{"compound": "orthorhombic RbCa2Cl5 (100) surface", "space_group": "Immm, orthorhombic", "system": "6.3 Å thin film", "method": "HSE", "surface energy γ [J m-2]": 0.29}
{"compound": "Co3CuAl4", "space_group": "P2/m", "system": "(110) surface, 11.5 Å film", "method": "HSE", "remark": "doubtful: it includes the strain energy of another functional's geometry", "surface energy γ [J m-2]": 1.98}
{"compound": "rhombohedral Hf2PtNiSi2 (11-20) surface", "space_group": "R3m, rhombohedral", "system": "6.3 Å thin film", "method": "PET-OMat-S+D3(BJ) (machine-learned potential)", "surface energy γ [J m-2]": 2.50}
{"compound": "CaLaZn", "space_group": "I4mm", "system": "(100) surface, 9.0 Å film", "method": "r²SCAN", "surface energy γ [J m-2]": 0.92}
{"compound": "cubic TaMn (110) surface", "space_group": "Pm-3m, cubic", "system": "8.6 Å thin film", "method": "MACE-MPA-0 (machine-learned potential)", "surface energy γ [J m-2]": 2.50}
{"compound": "Ca2Rh2Sb", "space_group": "C2/c", "system": "(100) surface, 4.8 Å film", "method": "MACE-MPA-0 (machine-learned potential)", "surface energy γ [J m-2]": 0.91}
{"compound": "orthorhombic BaSrSi (100) surface", "space_group": "Pnma, orthorhombic", "system": "16.8 Å thin film", "method": "SG4", "remark": "doubtful: it includes the strain energy of another functional's geometry", "surface energy γ [J m-2]": 0.57}
{"compound": "tetragonal Ta3NbMo2 (110) surface", "space_group": "P4/mmm, tetragonal", "system": "6.8 Å thin film", "method": "vdW-DF-cx", "remark": "doubtful: it includes the strain energy of another functional's geometry", "surface energy γ [J m-2]": 3.13}
{"compound": "tetragonal TiNbMoZn (110) surface", "space_group": "P4mm, tetragonal", "system": "6.9 Å thin film", "method": "SevenNet-l3i5 (machine-learned potential)", "surface energy γ [J m-2]": 1.68}
{"compound": "orthorhombic MgZn2O3 (100) surface", "space_group": "Pmn2_1, orthorhombic", "system": "9.7 Å thin film", "method": "HSE", "surface energy γ [J m-2]": 1.14}
{"compound": "orthorhombic CaAs2 (010) surface", "space_group": "Pnma, orthorhombic", "system": "9.4 Å thin film", "method": "rSCAN", "remark": "doubtful: it includes the strain energy of another functional's geometry", "surface energy γ [J m-2]": 0.51}
{"compound": "hexagonal Mg6AuBi2 (10-10) surface", "space_group": "P-62m, hexagonal", "system": "19.8 Å thin film", "method": "SCAN+rVV10", "remark": "doubtful: it includes the strain energy of another functional's geometry", "surface energy γ [J m-2]": 0.62}
{"compound": "La2AuGe", "space_group": "Fm-3m", "system": "(110) surface, 10.5 Å film", "method": "WC", "remark": "doubtful: it includes the strain energy of another functional's geometry", "surface energy γ [J m-2]": 0.94}
{"compound": "hexagonal Ca3IrIn3Ge2 (10-10) surface", "space_group": "P-62m, hexagonal", "system": "19.0 Å thin film", "method": "r²SCAN", "surface energy γ [J m-2]": 0.95}
{"compound": "tetragonal Ta3WMo2 (101) surface", "space_group": "P4/mmm, tetragonal", "system": "12.1 Å thin film", "method": "r2SCAN+SOC", "remark": "doubtful: it includes the strain energy of another functional's geometry", "surface energy γ [J m-2]": 3.39}
{"compound": "monoclinic CaGa4 (010) surface", "space_group": "C2/m, monoclinic", "system": "6.1 Å thin film", "method": "r2SCAN+SOC", "remark": "doubtful: it includes the strain energy of another functional's geometry", "surface energy γ [J m-2]": 0.92}